Simulation summary

* polar orthorhombic HfO2 (space group 29) with cation-site Lu at 6.25% and compensating O vacancies on 1.56% of the O sublattice, epitaxially strained to the (001) plane of the polar phase at -2% biaxial strain, in its own lowest-energy orientation, single Hf30Lu2O63 SQS: r2SCAN+rVV10 mean Lu charge state from Bader partitioning, positive for electron loss 2.20 e, mean Hf charge state from Bader partitioning, positive for electron loss 2.73 e, mean O charge state from Bader partitioning, positive for electron loss -1.37 e
* amorphous 5:1:3 indium-gallium-zinc oxide, O atom (bonded to 1 In, 1 Ga and 1 Zn; 2.74 Å from the defect) at an O vacancy holding one H (charge -1; as H on metal; the missing O was bonded to 1 In, 1 Ga and 1 Zn; nearest metals Zn at 1.5 Å, In at 2.1 Å, Ga at 2.5 Å, Zn at 3.3 Å and Zn at 3.4 Å): DFT-r2SCAN (remark: such values missed their lab check; a learned potential made the glass; it may ionize in a larger cell; metals trap two of the electrons, and in HSE06 such forms are almost never as stable as charge +1) NQCC C_Q for ¹⁷O 4.53 MHz, electric field gradient asymmetry parameter 0.76
* SnClF + HF → SnF2 + HCl (gas-phase protonolysis): PBE0-D3(BJ)//ωB97X-D3(BJ) (remark: the same calculation in ωB97M-V missed its lab check on activation energies; the saddle lies below the separated products) enthalpy barrier at 298 K with respect to the free reactants on the singlet potential energy surface -11.2 kJ mol⁻¹
* Mo(OH)2Cl3···H2O precursor complex on the gas-phase protolysis pathway to Mo(OH)3Cl2 + HCl, doublet spin state: ωB97X-D3(BJ) S − S(separated reactants) at 298 K and 1 bar -144.5 J/(mol K), Hirshfeld charge of the first reactant fragment -0.19 e, spin density summed over the first reactant's atoms 0.99
* Ga2O3 (amorphous), one N2 molecule, at rest in the lowest-energy site of one cell, centered 2.56 Å from the nearest atom of the pristine glass, shortest contact N–O 2.57 Å: r2SCAN+rVV10 (remark: a learned potential made the glass) overall charge on the molecule by Bader partitioning -0.06 e, molecular bond distance d_mol 1.113 angstrom, max. glass-atom displacement 0.22 angstrom, strain energy stored in the glass 0.09 eV
* 4H-SiC in #186, P(Si)-B(C) complex, 4H polytype, charge +1, spin 1/2, on the quasi-cubic site of C and the quasi-cubic site of Si, about C1 symmetry, nucleus: C with 4 Si at 1.87 to 1.89 Å, 3.14 Å from the atom with the most spin: PBEsol on HSE06 geometries isotropic HFCC for ¹³C 1.51 MHz, anisotropic ¹³C HFC A_aniso (A∥ = A_iso + 2A_aniso) 2.82 MHz, spin density integrated over the atom's Voronoi cell 0.025 electrons
* a shorted capacitor of polar (Pca21) Hf0.5Zr0.5O2 (001) on Ti-ended TiN(111) and under Ta(110), 8 cation planes thick, ordered alloy, rock-salt TiN and bcc Ta strained to fit the film, abrupt single-domain model, polarization counted from cubic fluorite: PBEsol on r2SCAN+rVV10 geometries (remark: not checked against measurements; such voltages were far off in lab checks, mostly with the wrong sign) Vbi at D = 0 (top electron barrier minus bottom) 0.59 V
* anatase TiO2 in #141, Ni(Ti) center, M_tot = 1 μ_B at q = -1, M_tot = 2 μ_B at q = -2: DFT-HSE06 (remark: a lower electronic state was found; the host also self-traps holes; such barriers missed their lab check, and real ones can be far lower) hole capture barrier from Marcus theory (initial charge state -2) 0.02 eV